Crystal  Symmetry  Case  Method  Remark  Defect formation enthalpy ΔHf [eV]
Al3Ga3In2Sb8  P1, no. 1  neutral gallium on the indium site (site 1 of 2), 32-atom simulation cell, with respect to the elemental phases  TM  doubtful: it includes the strain energy of another functional's geometry  -0.06
Al4CuCo2Ru  P4/mmm, no. 123  neutral cobalt monovacancy (site 1 of 2), 32-atom simulation cell, with respect to the elemental phases  PET-OMat-S (machine-learned potential)  -  1.18
Sr4SbP2  I-42d  neutral Sb-on-P antisite, 28-atom cell, from the pure elements  r²SCAN+D3(BJ)-ATM  -  0.03
Hg7CdS3Te5  P1, no. 1  neutral mercury monovacancy (site 4 of 7), 32-atom simulation cell, with respect to the elemental phases  PBEsol  -  1.64